r²SCAN on HSE06 geometries run on polar orthorhombic HfO2 in No. 29, Si-Ta pair (SiHf–TaHf), charge -2, spin 1/2, about C1 symmetry, nucleus: O with 1 Ta at 1.99 Å and 2 Hf at 2.05 to 2.15 Å, 1.99 Å from the atom with the most spin (remark: the electron may be partly the host's own) finished: e²qQ/h for ¹⁷O = 1.67 MHz, net unpaired spin inside the atomic Voronoi polyhedron = 0.028 electrons
HSE06 hybrid DFT run on ordered Hf0.5Zr0.5O2 in No. 7, F-Ti pair (FO–TiHf), polar orthorhombic phase, Hf and Zr in alternate (001) planes, charge -1, spin 1, on the O site with 2 Hf and 1 Zr at a mean 2.11 Å, about C1 symmetry, nucleus: O with 1 Hf at 2.10 Å, 2 Zr at 2.13 to 2.18 Å and 1 Ti at 2.20 Å, 2.2 Å from the atom with the most spin (remark: the sign means little, as η is near 1) finished: e²qQ/h for ¹⁷O = 1.01 MHz, electric field gradient asymmetry parameter = 0.93